First-principles data

monoclinic Cu2CdSnSeS3 (space group Cm, No. 8), N_i center | r²SCAN, against HSE06's band edges | donor ionisation energy (EC − ED) 0.46 eV | min(ET − EV, EC − ET) for the deepest defect level 0.46 eV
Cd2SnSiAs4 (space group I-4), Sb on Si's site | a hydrogen-like model (on r²SCAN+rVV10's band mass) (remark: a hydrogen-like estimate) | donor ionisation energy (EC − ED) 0.00 eV | min(ET − EV, EC − ET) for the deepest defect level 0.00 eV
orthorhombic Ba2Si5N8 (space group Pmn21, No. 31), Co_i center | r²SCAN, against HSE06's band edges | donor ionisation energy (EC − ED) 1.54 eV | acceptor charge transition level referenced to the VBM 3.95 eV | min(ET − EV, EC − ET) for the deepest defect level 1.54 eV
MgCd3Te4 (space group P-43m), interstitial Cl | r²SCAN+rVV10, against HSE06's band edges | donor ionisation energy (EC − ED) 1.28 eV | acceptor charge transition level referenced to the VBM 0.71 eV | min(ET − EV, EC − ET) for the deepest defect level 0.71 eV
14H-silicon carbide, Cu_i center | a hydrogen-like model (on r²SCAN's band mass) (remark: a hydrogen-like estimate) | donor ionisation energy (EC − ED) 0.07 eV | min(ET − EV, EC − ET) for the deepest defect level 0.07 eV
pyrochlore Sc2Si2O7 (space group Fd-3m), interstitial Mg | r²SCAN, against HSE06's band edges | donor ionisation energy (EC − ED) 0.94 eV | min(ET − EV, EC − ET) for the deepest defect level 1.22 eV
zincblende magnesium telluride, Tl_Mg center | r²SCAN+rVV10, against HSE06's band edges | donor ionisation energy (EC − ED) 1.74 eV | acceptor charge transition level referenced to the VBM 2.05 eV | min(ET − EV, EC − ET) for the deepest defect level 1.60 eV
triclinic barium hexatitanate (BaTi6O13) (space group P-1, No. 2), Tl_Ti center | r²SCAN, against HSE06's band edges | donor ionisation energy (EC − ED) 3.08 eV | acceptor charge transition level referenced to the VBM 1.23 eV | min(ET − EV, EC − ET) for the deepest defect level 1.23 eV
orthorhombic MgSnAsP (space group I212121, No. 24), Ga_Sn center | r²SCAN+rVV10, against HSE06's band edges | donor ionisation energy (EC − ED) 1.60 eV | acceptor charge transition level referenced to the VBM 0.11 eV | min(ET − EV, EC − ET) for the deepest defect level 0.11 eV
monoclinic BiInTe3 (space group P21/m, No. 11), Cu_i center | a hydrogen-like model (on r²SCAN+rVV10's band mass) (remark: a hydrogen-like estimate) | donor ionisation energy (EC − ED) 0.01 eV | min(ET − EV, EC − ET) for the deepest defect level 0.01 eV
cubic LaY3O6 (space group Ia-3, No. 206), Ag_i center | r²SCAN, against HSE06's band edges | donor ionisation energy (EC − ED) 1.14 eV | min(ET − EV, EC − ET) for the deepest defect level 1.36 eV
rhombohedral In3GaO6 (space group R-3, No. 148), Li_i center | a hydrogen-like model (on r²SCAN's band mass) (remark: a hydrogen-like estimate) | donor ionisation energy (EC − ED) 0.02 eV | min(ET − EV, EC − ET) for the deepest defect level 0.02 eV
Bi3InO6 (space group R-3), interstitial Cu | r²SCAN, against HSE06's band edges | donor ionisation energy (EC − ED) 0.91 eV | acceptor charge transition level referenced to the VBM 2.47 eV | min(ET − EV, EC − ET) for the deepest defect level 1.28 eV
MgHg4Se5 (space group I-4m2), interstitial Zn | a hydrogen-like model (on r²SCAN+rVV10's band mass) (remark: a hydrogen-like estimate) | donor ionisation energy (EC − ED) 0.00 eV | min(ET − EV, EC − ET) for the deepest defect level 0.01 eV
BaSiO3 (space group R-3m), interstitial Al | a hydrogen-like model (on r²SCAN's band mass) (remark: a hydrogen-like estimate) | donor ionisation energy (EC − ED) 0.01 eV
monoclinic Ag2CdSnS4 (space group Pm, No. 6), N_i center | r²SCAN+rVV10, against HSE06's band edges | donor ionisation energy (EC − ED) 0.26 eV | min(ET − EV, EC − ET) for the deepest defect level 0.16 eV
orthorhombic magnesium heptaboride (MgB7) (space group Imma, No. 74), Cu_Mg center | r²SCAN, against HSE06's band edges | donor ionisation energy (EC − ED) 1.56 eV | acceptor charge transition level referenced to the VBM 0.98 eV | min(ET − EV, EC − ET) for the deepest defect level 0.98 eV
tetragonal In2SbAs (space group P-4m2, No. 115), Na_i center | a hydrogen-like model (on r²SCAN+rVV10's band mass) (remark: a hydrogen-like estimate) | donor ionisation energy (EC − ED) 0.00 eV | min(ET − EV, EC − ET) for the deepest defect level 0.00 eV
monoclinic AuO (space group C2/m, No. 12), F_i center | r²SCAN+rVV10, against HSE06's band edges (remark: relaxed again to an a axis 7% shorter than its try's) | donor ionisation energy (EC − ED) 0.19 eV | acceptor charge transition level referenced to the VBM 0.67 eV | min(ET − EV, EC − ET) for the deepest defect level 0.19 eV
X2-Sc2SiO5 (space group C2/c), interstitial Li | r²SCAN, against HSE06's band edges | donor ionisation energy (EC − ED) 1.03 eV | min(ET − EV, EC − ET) for the deepest defect level 1.03 eV
monoclinic Ru2SeS3 (space group P21, No. 4), Sb_Se center | r²SCAN, against HSE06's band edges | donor ionisation energy (EC − ED) 1.30 eV | acceptor charge transition level referenced to the VBM 0.19 eV | min(ET − EV, EC − ET) for the deepest defect level 0.19 eV
triclinic Ca2Bi2O5 (space group P-1, No. 2), Sn_Bi center | r²SCAN, against HSE06's band edges | donor ionisation energy (EC − ED) 1.81 eV | acceptor charge transition level referenced to the VBM 1.94 eV | min(ET − EV, EC − ET) for the deepest defect level 1.81 eV
Ag2GeSe2S (space group Cmc21), interstitial Co | r²SCAN+rVV10, against HSE06's band edges | donor ionisation energy (EC − ED) 0.24 eV | acceptor charge transition level referenced to the VBM 1.02 eV | min(ET − EV, EC − ET) for the deepest defect level 0.30 eV
orthorhombic SnGeO4 (space group Cmmm, No. 65), Mg_i center | a hydrogen-like model (on r²SCAN's band mass) (remark: a hydrogen-like estimate) | donor ionisation energy (EC − ED) 0.02 eV | min(ET − EV, EC − ET) for the deepest defect level 0.08 eV
anti-K2NiF4-type Ca4Bi2O, Ag_i center | a hydrogen-like model (on r²SCAN+rVV10's band mass) (remark: a hydrogen-like estimate) | donor ionisation energy (EC − ED) 0.01 eV | min(ET − EV, EC − ET) for the deepest defect level 0.01 eV
wurtzite beryllium oxide (space group P63mc, No. 186), C_i center | r²SCAN, against HSE06's band edges | donor ionisation energy (EC − ED) 5.33 eV | acceptor charge transition level referenced to the VBM 5.58 eV | min(ET − EV, EC − ET) for the deepest defect level 4.24 eV
monoclinic bismuth scandate, H_i center | r²SCAN, against HSE06's band edges | donor ionisation energy (EC − ED) 0.75 eV | acceptor charge transition level referenced to the VBM 3.14 eV | min(ET − EV, EC − ET) for the deepest defect level 0.75 eV | formation energy of interstitial H⁺ with the Fermi level at the valence band maximum (H2 gas reference) -1.53 eV
orthorhombic yttrium fluoride (space group Pnma, No. 62), Pt_Y center | r²SCAN, against HSE06's band edges | donor ionisation energy (EC − ED) 7.02 eV | acceptor charge transition level referenced to the VBM 4.24 eV | min(ET − EV, EC − ET) for the deepest defect level 4.24 eV | peak emission energy Eem of the defect 3.68 eV | classical carrier capture barrier ΔEb 1.45 eV
monoclinic boron carbide (B4C) (space group Cm, No. 8), Fe_i center | r²SCAN, against HSE06's band edges | donor ionisation energy (EC − ED) 1.96 eV | acceptor charge transition level referenced to the VBM 2.83 eV | min(ET − EV, EC − ET) for the deepest defect level 1.84 eV
rhombohedral Sb2SiTe4 (space group R-3m, No. 166), Ag_i center | a hydrogen-like model (on r²SCAN+rVV10's band mass) (remark: a hydrogen-like estimate) | donor ionisation energy (EC − ED) 0.00 eV | min(ET − EV, EC − ET) for the deepest defect level 0.00 eV
alpha-strontium metasilicate, Ni_i center | r²SCAN, against HSE06's band edges | donor ionisation energy (EC − ED) 1.76 eV | acceptor charge transition level referenced to the VBM 5.62 eV | min(ET − EV, EC − ET) for the deepest defect level 2.37 eV
tetragonal ZnAl2GeN4 (space group I-42m, No. 121), Li_i center | a hydrogen-like model (on r²SCAN's band mass) (remark: a hydrogen-like estimate) | donor ionisation energy (EC − ED) 0.05 eV | min(ET − EV, EC − ET) for the deepest defect level 0.05 eV